At the PBEsol on r2SCAN geometries level, Be on N's site in ZrN in Fm-3m (rich limits set by the pure elements or spontaneous vacancies, ignoring other compounds) (remark: not checked against measurements) shows a dissolution energy of Be from bulk Be (Zr-rich) of 1.67 eV and a dissolution energy of Be from bulk Be (N-rich) of 4.64 eV. According to HSE06 on r2SCAN geometries, an additional Y atom in organosilicate glass (SiCOH) containing one CH3 group for every three Si (lowest-energy site per supercell, averaged over supercells) (remark: not checked against measurements; the glass is a bond-switching model) has a (2+/+) level relative to the valence band maximum of 2.38 eV and a (+/0) level relative to the valence band maximum of 5.35 eV. At the r2SCAN on HSE06 geometries level, a silver atom occupying a silicon lattice site in 4H-SiC (4H polytype, charge 0, spin 3/2, on the hexagonal site of Si, about C3v symmetry, nucleus: Si with 4 C at 1.88 to 1.89 Å, 6.18 Å from the atom with the most spin, mean of 3 alike) shows a Voronoi atomic spin population ρ of 0.005 electrons. According to GGA-PBEsol, diffusion of nitrogen along the Σ3 (111)[1$\bar{1}$0] symmetrical tilt grain boundary in body-centered cubic molybdenum (remark: the same calculation in r2SCAN missed its lab check) has an interstitial N E$_{m}$ ∥ [1$\bar{1}$0] of 1.99 eV and an interstitial N E$_{m}$ ∥ [11$\bar{2}$] of 2.03 eV. At the PBEsol on rescaled r2SCAN geometries level, a self-supporting film (orientation (100), thickness 1.23 nm) of Ni$_{2}$Si in Pnma, orthorhombic (30 atomic planes, both surfaces truncated at the Ni plane 0.63 Å above the next Ni plane) shows a DOS at E$_{F}$ of 0.512 states/(eV atom). According to LAK on r2SCAN geometries, an In atom (bonded to 6 O; to 5 O without the defect; 2.77 Å from the defect) at an O vacancy (charge +2; the missing O was bonded to 2 Ga; nearest metals Ga at 1.9 Å, Ga at 2.7 Å, Ga at 2.8 Å, In at 2.8 Å and Ga at 3.1 Å) in indium gallium oxide (amorphous, 1 In per 2 Ga) (remark: such values missed their lab check, which had only other elements; a learned potential made the glass) has a QCC C_Q for In-115 of 116 MHz. According to transition-state theory on RPBE with r2SCAN+rVV10's prefactor, a single Cu atom adsorbed at an A-type, square-microfaceted step of Zn(0001) (remark: the same calculation in r2SCAN+rVV10 missed its lab check on barriers; the adatom is metastable, as it's lower once it enters or rearranges the surface) has a k$_{edge}$ per path for hopping along the step foot (T = 25 °C) of 4.8e+07 s⁻¹, a k$_{edge}$ per path for hopping along the step foot (T = 100 °C) of 4.6e+08 s⁻¹, a k$_{edge}$ per path for hopping along the step foot (T = 250 °C) of 6e+09 s⁻¹ and a k$_{edge}$ per path for hopping along the step foot (T = 400 °C) of 2.5e+10 s⁻¹. At the r²SCAN level, sphalerite-type Al$_{0.75}$Sc$_{0.25}$N with Mg and Si occupying 2.08% and 2.08% of the cation sublattice, respectively (zero stress, one Al$_{34}$Sc$_{12}$SiMgN$_{48}$ special quasirandom structure (SQS)) (remark: not checked against measurements) shows an a-axis lattice constant of 4.498 Å. At the HISS level, a complex of a magnesium atom occupying a silicon lattice site and the lithium interstitial in α-quartz SiO$_{2}$ in P3$_{2}$21, trigonal (spin magnetic moments of 2 and 1 μB in charge states +1 and 0, respectively) (remark: the spin is unsure; such barriers missed their lab check, and real ones can be far lower) shows a nonradiative hole capture barrier in the Marcus approximation, charge state 0 before capture of 0.01 eV. At the transition-state theory with Eckart tunneling on ωB97M-V//ωB97X-D3(BJ) level, the abstraction reaction SiCl(CH$_{3}$)$_{3}$ + Cl → SiCl(CH$_{2}$)(CH$_{3}$)$_{2}$ + HCl in the gas phase shows a log10(k$_{∞}$/cm³ molecule⁻¹ s⁻¹) at 100 °C of -11.0, a log10(k$_{∞}$/cm³ molecule⁻¹ s⁻¹) at 200 °C of -11.2, a log10(k$_{∞}$/cm³ molecule⁻¹ s⁻¹) at 300 °C of -11.2 and a log10(k$_{∞}$/cm³ molecule⁻¹ s⁻¹) at 400 °C of -11.2. At the r2SCAN with HSE06 band edges level, P on O's site in HfZrO4 in P-1 (an ordered alloy, on the 2i site with 1 Hf + 2 Zr + 1 O neighbours at a mean 2.20 Å, in the growth that favours it most, with chemical potentials relative to the elements of 0 eV for P and -3.99 eV for O) (remark: an unsure finite-size correction; not checked against measurements) shows a defect formation energy of the +7 charge state for E$_{F}$ at the valence band edge of -13.56 eV and a defect formation energy of the +6 charge state for E$_{F}$ at the valence band edge of -10.78 eV. According to HSE, O interstitial near the o-Hf$_{0.5}$Zr$_{0.5}$O$_{2}$(100)/a-Al$_{2}$O$_{3}$ interface (0.6 Å into the orthorhombic Hf0.5Zr0.5O2 from interface 1, bonded to 1 Al + 1 Hf + 1 O + 1 Zr at charge +2, bonded to 1 Al + 1 Hf + 1 Zr at charge -2) (remark: one site in one model; the defect moves or rebonds away from this site; this method missed its lab check) has an effective correlation energy U_eff at charge state +1 of -0.63 eV, an effective correlation energy U_eff at charge state 0 of 1.91 eV and an effective correlation energy U_eff at charge state -1 of -0.76 eV.